{"formula": "Sc4COCl4", "case": "neutral C-on-Cl antisite (site 1 of 2) in a sheet, 20-atom cell", "xc": "PW91", "remark": "doubtful", "work function [eV]": 4.6}
{"formula": "LaNiBN", "sg": "P4/nmm, no. 129", "case": "(001) slab, 14.7 Å film", "xc": "r2SCAN", "work function [eV]": 2.2}
{"formula": "corundum-type Ti2O3", "sg": "R-3c, no. 167", "case": "(0001) slab, 6.9 Å film", "xc": "PBEsol", "work function [eV]": 3.1, "measured": "Ti2O3 (R-3c): work function 3.9 eV (single crystal, (10-12) face, UHV cleaved)"}
{"formula": "PdNi", "sg": "R-3m", "case": "(10-10) surface, 6.2 Å film", "xc": "PBE", "work function [eV]": 4.9}
{"formula": "IrCoAl2", "sg": "Fm-3m, no. 225", "case": "(110) slab, 8.3 Å film", "xc": "LDA", "work function [eV]": 5.0}
{"formula": "orthorhombic SrCuO2", "case": "(001) slab, 6.0 Å film", "xc": "PBE", "work function [eV]": 3.4}
{"formula": "Pd2GeSi", "sg": "Pmn2_1, no. 31", "case": "(100) slab, 5.1 Å film", "xc": "PBEsol", "work function [eV]": 4.6}
{"formula": "Ba3Cd2Sb4", "sg": "C2/m", "case": "(010) surface, 9.9 Å film", "xc": "LDA", "remark": "doubtful", "work function [eV]": 3.6}